We ran HSE06 hybrid DFT on orthorhombic CsK$_2$LiCl$_4$ [No. 65] and found that its mean electron effective mass is 0.44 m_e.